Calculated properties

Sb2Te3 (P21/m)
functional: r²SCAN+D4
formation energy: 0.0 eV/atom
lab value: Sb2Te3 (rhombohedral, R-3m): formation enthalpy = -56.5 kJ/mol (298 K)

Ac1 Cd1 Tl1 (P6_3mc)
functional: GGA-PBE
volume: 31 Å³/atom

B1 Be4 (P4/nmm)
functional: r²SCAN
shear modulus: 160 GPa
Young's modulus: 349 GPa
lab value: shear modulus = 135 GPa (ceramic, contains BeO and BeB2 impurities, some porosity)

KCrF4 (P4/mmm)
functional: PBE with spin-orbit coupling in second variation
orbital moment of the most magnetic atom in PBE: -0.042 μB